Simulation summary

B3LYP-D4/C-PCM gives the second transition state in the aqueous cleavage of the Sn-O bond of SnF3-OSi(OH)3 (a cluster model of a silicate of Sn) by F⁻ (3 further explicit waters, etchant at 1 mol/L, a path on which the metal first binds the new group; at this point: H transfer) a Sn-O distance (bond to the leaving group) of 2.133 Å and a magnitude of the imaginary frequency of 474 cm-1.